DFT results

With r2SCAN+rVV10+SOC, we obtain for MoWN4 in Pmm2 a volume of 9.4 A^3/atom.
Calculations on Nb₂Pt in I4/mcm (under an applied pressure of 12 GPa) with r²SCAN yield a volume of 16.9 A^3/atom.
Calculations on Ti₄AuAg in Cmmm with OFR2 yield a volume of 16.7 A^3/atom.
With AM05, we obtain for SrCaS₂ in R3̄m a bulk modulus B of 55 GPa.